Simulation summary

SOGGA11 gives K2IrO4 (C2/m) (remark: doubtful: differences from other cells or methods may come from unequal k-meshes, smearings or other settings) a maximum local spin moment of 0.429 Bohr magnetons.
DFT-PBEsol predicts that the (110) facet of GaCoRhFe (No. 216) (8.2 Å thick) has a magnetic moment of 1.14 μB per atom.
r²SCAN+SOC predicts that Ca incorporated on the In sublattice (Ca_In) (11-fold site) in In3Pd2 (No. 164) (substituted fraction x = 1/18) has a density of states within about 0.4 eV of the Fermi energy of 0.290 states/eV per atom.
r²SCAN+D3(BJ) gives ThCaI6 (No. 12) a harmonic mean of the directional hole effective masses of 1.273 m_e.